Calculated properties

r2SCAN gives PaOs [Cmcm, orthorhombic] a B_0 of 180 GPa.
r2SCAN predicts that Rb2Ba6Sb5HO [I4/mcm] has a B_0 of 26 GPa.
r2SCAN predicts that Ca2AuSi3 [Fmmm] has a B_0 of 76 GPa.
r2SCAN+rVV10 gives Li2BaBi2 [P4/nmm, tetragonal] a B_0 of 33 GPa.
r2SCAN predicts that RbSr2Nb3O10 [P4/mmm] has a B_0 of 100 GPa.
r2SCAN predicts that Sr3Ga2N4 [C2/c, monoclinic] has a B_0 of 98 GPa.
r2SCAN+rVV10 gives CuAl31Bi16P16 [C2] a B_0 of 66 GPa.
r2SCAN gives ScZr2Bi [I-4, tetragonal] a B_0 of 82 GPa.
r2SCAN predicts that TmPt2B [P6_222, hexagonal] has a B_0 of 180 GPa.
r2SCAN predicts that YMgCu10 [Pmmm, orthorhombic] has a B_0 of 121 GPa.
r2SCAN gives Nd5Ga3 [I4/mcm, tetragonal] a B_0 of 48 GPa.
r2SCAN gives Sc2NiSi3 [P21/m] a B_0 of 125 GPa.